{"compound": "[Ca(HPO4)(H2O)7] dissolved in water", "system": "dodecahedral, singlet, ligand bound by 1 phosphoryl O, protonated at phosphoryl O; ligand, in any protonation state: phosphate", "method": "B3LYP-D4/C-PCM with 12 explicit outer waters", "average bond distance between Ca and the phosphoryl O of the ligand [Å]": 2.365, "mean Ca–O(aqua) distance [Å]": 2.530, "hydrogen-bond number N_HB (donor: solute, acceptor: outer waters)": 11, "count of accepted hydrogen bonds from outer-sphere water": 10}